Simulation summary

We ran transition-state theory on HSE06-D3(BJ)//r2SCAN+rVV10 on MoO2Cl2 adsorbed on a full inhibitor layer of butanethiol (bound by BuSH + F* → C4H9S* + HF; 4.2 per nm²) on amorphous HfO2 with 6.7 F per nm² (1.19 nm² cell) (remark: not checked against measurements; one patch of a glass that a learned potential made; the slab has a lower form; with estimated vibrations) and found that its activation energy for molecular desorption from the Arrhenius equation at 400 °C is 1.11 eV, its lg(k_des/s⁻¹), molecular desorption, T = 250 °C is 7.3, its lg(k_des/s⁻¹), molecular desorption, T = 400 °C is 9.7 and its lg(k_des/s⁻¹), molecular desorption, T = 550 °C is 11.2.